formula	space group	system	functional	remark	result
TaZr₂W₂Mo	Amm2	-	r2SCAN	-	calculated density 12.71 g/cm³; mean nearest-neighbor separation 2.735 Å; lattice parameter a 3.253 Å; unit-cell edge length b 4.749 Å; unit-cell edge length c 13.99 Å; average first-shell bond length around the Zr site 3.028 Å
GaAlNAs	R3m	+3.6% [0001]/[112̄0] shear strain	r2SCAN	doubtful	resistivity ρ at 300 K 72.6 μΩ-cm
AgZnInS3	Cm	-	r2SCAN	-	atomic volume 22.8 Å^3/atom
LiS₈	P1̄	-	rVV10	-	calculated density 2.258 g/cm³; mean nearest-neighbor separation 1.995 Å; lattice parameter a 5.194 Å; unit-cell edge length b 6.439 Å; unit-cell edge length c 6.546 Å; average first-shell bond length around the S site 1.928 Å